{"compound": "As1 Sc1 Te1", "space_group": "P4/nmm", "system": "(100) facet, 7.8 Å film", "method": "r2SCAN", "near-Fermi-level density of states (DOS, window half-width ≈ 0.2 eV) [states/eV per atom]": 0.101}
{"compound": "ScAgGa", "space_group": "P-62m", "system": "(10-10) surface, 12.8 Å film", "method": "PBEsol", "remark": "doubtful", "near-Fermi-level density of states (DOS, window half-width ≈ 0.2 eV) [states/eV per atom]": 0.628}
{"compound": "S1 Ta2", "space_group": "P4/nmm", "method": "r2SCAN+SOC", "near-Fermi-level density of states (DOS, window half-width ≈ 0.2 eV) [states/eV per atom]": 0.462}
{"compound": "O3 Pd1 Ra2", "space_group": "Immm", "system": "(010) facet, 8.2 Å film", "method": "LDA", "near-Fermi-level density of states (DOS, window half-width ≈ 0.2 eV) [states/eV per atom]": 0.427}